First-principles data

TlSbTeO6 (P312) (-1% biaxial strain in the (0001) plane) was studied in PBEsol, where its total energy per atom referenced to zero strain equals 2.389 meV per atom and its mean biaxial stress (tension positive) equals -2.315 GPa.
Within PBEsol, trigonal SSeZn₂ (P3m1) (+2.25% uniaxial strain along [0001], other dimensions held) is found to have a total energy per atom referenced to zero strain of 3.484 meV per atom and a σ (uniaxial, tension positive) of 2.963 GPa.
orthorhombic Cd₃STe₃Zn (Pmm2) (+2% uniaxial strain along [001], other dimensions held) was studied in r²SCAN, where its total energy per atom referenced to zero strain equals 2.167 meV per atom and its σ (uniaxial, tension positive) equals 1.123 GPa.
trigonal Cd₂MgS₃ (P3m1) (-3% biaxial strain in the (0001) plane, other dimensions held) was studied in LDA, where its total energy per atom referenced to zero strain equals 21.50 meV per atom and its mean biaxial stress (tension positive) equals -5.222 GPa.
triclinic GeO₄Si (P1) (+0.5% biaxial strain in the (100) plane) was studied in rigid-ion Morse (force field) (remark: doubtful), where its total energy per atom referenced to zero strain equals 0.293 meV per atom and its mean biaxial stress (tension positive) equals 0.712 GPa.
Within rigid-ion Morse (force field), α-PbO2-type germanium dioxide (Pbcn) (+1.5% biaxial strain in the (001) plane, other dimensions held) is found to have a total energy per atom referenced to zero strain of 7.334 meV per atom and a mean biaxial stress (tension positive) of 7.969 GPa.
Within r2SCAN+D3(BJ), 2H-tungsten diselenide (-1.5% uniaxial strain along [11-20]) is found to have a total energy per atom referenced to zero strain of 2.976 meV per atom and a σ (uniaxial, tension positive) of -3.090 GPa.
Within LDA, tetragonal As₄In₂MgSn (I4̄2m) (+0.5% biaxial strain in the (001) plane) is found to have a total energy per atom referenced to zero strain of 0.268 meV per atom and a mean biaxial stress (tension positive) of 0.342 GPa.
Within r2SCAN+rVV10+SOC, monoclinic Br₈CaRa₂Sr (C2/m) (+3% uniaxial strain along [010]) is found to have a total energy per atom referenced to zero strain of 1.566 meV per atom and a σ (uniaxial, tension positive) of 0.491 GPa.
Within PET-OMAD-S (machine-learned potential), rock-salt tantalum carbide (Fm3̄m) (+1.5% shear strain between [001] and [110]) is found to have a total energy per atom referenced to zero strain of 0.836 meV per atom and a shear stress τ of 1.614 GPa.
Within LDA, InGa3NP2As (Pmm2) (+1.5% biaxial strain in the (001) plane) is found to have a total energy per atom referenced to zero strain of 3.563 meV per atom and a mean biaxial stress (tension positive) of 1.956 GPa.
orthorhombic As₄Ga₃In (Pmm2) (-1% biaxial strain in the (010) plane) was studied in GFN1-xTB (tight binding), where its total energy per atom referenced to zero strain equals 1.570 meV per atom and its mean biaxial stress (tension positive) equals -1.044 GPa.